DFT results

At the r²SCAN+rVV10 level, NaGaI2 in Cmcm, #63 shows a mass density of 4.43 g/cm^3, an E_hull (compound itself excluded from the hull) of 76 meV/atom and an energy of cohesion of 2.63 eV atom⁻¹.

At the r²SCAN level, CaMgSi in Pnma, #62 shows a mass density of 2.25 g/cm^3, an E_hull (compound itself excluded from the hull) of -80 meV/atom and an energy of cohesion of 3.33 eV atom⁻¹.

At the r²SCAN level, GeSi4O(AsO4)6 in R-3 shows a mass density of 3.55 g/cm^3, an E_hull (compound itself excluded from the hull) of 24 meV/atom and an energy of cohesion of 4.92 eV atom⁻¹.

According to r²SCAN+rVV10, Tl2Sn2S3 in C2/c has a mass density of 6.46 g/cm^3, an E_hull (compound itself excluded from the hull) of 6 meV/atom and an energy of cohesion of 3.46 eV atom⁻¹. Experiment gives Tl2Sn2S3 (monoclinic) a density of 6.55 g/cm³ (X-ray).

According to PBE, BaSrIrAg in Pmmn, #59 has a mass density of 7.02 g/cm^3, an energy of cohesion of 3.48 eV atom⁻¹ and a DOS at EF of 0.45 per eV per atom.

According to r²SCAN, MgTeO4 in Cmmm, #65 has a mass density of 5.38 g/cm^3, an E_hull (compound itself excluded from the hull) of 21 meV/atom and an energy of cohesion of 4.31 eV atom⁻¹.

According to r²SCAN+rVV10, Yb2MgSi2 in P4/mbm, #127 has a mass density of 6.60 g/cm^3, an E_hull (compound itself excluded from the hull) of 6 meV/atom, an energy of cohesion of 3.81 eV atom⁻¹ and a DOS at EF of 1.49 per eV per atom.

According to r²SCAN+rVV10, Cs2PtF4 in P4/mmm, #123 has a mass density of 5.39 g/cm^3, an E_hull (compound itself excluded from the hull) of 67 meV/atom and an energy of cohesion of 3.94 eV atom⁻¹.